First-principles data

With harmonic transition-state theory on optB88-vdW//rev-vdW-DF2, we obtain for the reaction Mo((CH3)3CN)2(N(CH3)2)2* → Mo(CH3C(CH2)(CH3)N)((CH3)3CN)(N(CH3)2)2* + H* on Mo(110) precovered with 9.1 NH per nm² (cell cross-section 1.75 nm^2) (remark: the same calculation in rev-vdW-DF2 missed its lab check on clean surfaces' barriers; it may split as it lands; the layer rearranges into a higher form than its reference, and a lower one may exist; getting through the layer probably has a higher barrier; may be too fast, as any rise to the separated fragments isn't counted) a log10 of the forward rate constant in s⁻¹ at 200 °C of -0.9, a log10 of the forward rate constant in s⁻¹ at 300 °C of 0.4 and a log10 of the forward rate constant in s⁻¹ at 400 °C of 1.4.

Calculations on the reaction CHCC* → CH* + C2* on Ru(10-15) with harmonic transition-state theory on optB88-vdW//rev-vdW-DF2 (remark: the same calculation in rev-vdW-DF2 missed its lab check on barriers) yield a log10 of the forward rate constant in s⁻¹ at 200 °C of 1.3, a log10 of the forward rate constant in s⁻¹ at 300 °C of 3.3, a log10 of the forward rate constant in s⁻¹ at 400 °C of 4.8 and a log₁₀(k_−1/s⁻¹), reverse step, per site with θ = 1 for each reacting adsorbate, T = 300 °C of -1.4.